Calculated properties

Task: estimate the r2SCAN result for Ti4C3As (P6_3/mmc, No. 194).
Answer: V/N 11.7 Å3/atom

Task: estimate the r2SCAN+U result for Ba10Y5Cu15O32 (P-1, No. 2).
Answer: V/N 14.2 Å3/atom

Task: estimate the r2SCAN result for Co13Rh3 (P-6m2, No. 187).
Answer: V/N 11.5 Å3/atom

Q: What does r2SCAN give for Ba2RhC2 (P-3m1)?
A: The V/N is 23.6 Å3/atom.

Task: estimate the r2SCAN result for TlGdW2O8 (C2/c).
Answer: V/N 13.6 Å3/atom

Task: estimate the r2SCAN+U result for Ba3Fe2PtO9 (P-3m1, No. 164).
Answer: V/N 13.2 Å3/atom

Q: What does r2SCAN+rVV10 give for Rb2K5O2Br3 (I4/mmm, No. 139)?
A: The V/N is 30.1 Å3/atom.

Task: estimate the r2SCAN result for Rb3K(SeO3)2 (P-3m1, No. 164).
Answer: V/N 20.8 Å3/atom

Task: estimate the r2SCAN result for Mg4Sb2O (I4/mmm, No. 139).
Answer: V/N 19.2 Å3/atom

Task: estimate the r2SCAN result for Ca2Au15Bi2 (R-3m, No. 166).
Answer: V/N 20.7 Å3/atom

Task: estimate the r2SCAN result for Rb3CeF7 (Cm, No. 8).
Answer: V/N 21.3 Å3/atom

Task: estimate the r2SCAN result for Ti5NiSb3 (P63/mcm).
Answer: V/N 17.3 Å3/atom

Task: estimate the r2SCAN result for Ca4ScAg5 (P4/mmm, No. 123).
Answer: V/N 23.9 Å3/atom

Q: What does r2SCAN give for Ra2LuNpO6 (Fm-3m)?
A: The V/N is 16.6 Å3/atom.

Q: What does r2SCAN give for Cu4InGe (F-43m, No. 216)?
A: The V/N is 14.2 Å3/atom.

Task: estimate the r2SCAN result for Tl2CuZnF6 (I4/mmm, No. 139).
Answer: V/N 14.3 Å3/atom